Calculated properties

Compound  Symmetry  Functional  Ti 3d PDOS at EF (states/eV/Ti atom)  Co 3d PDOS at EF (states/eV/Co atom)  Zn 3d PDOS at EF (states/eV/Zn atom)
Ti2Co2Zn  P4/mbm  r²SCAN  1.07  0.64  0.018